Simulation summary

## wurtzite GeC [P63mc]
optB88-vdW results
remark: doubtful: it includes the strain energy of another functional's geometry
energy relative to the R3m structure: 4.29 meV/atom

## B1 SiC
GFN1-xTB (tight binding) results
energy relative to the R3m structure: 825.1 meV/atom

## InN
r²SCAN results
energy relative to the R3m structure: -7.92 meV/atom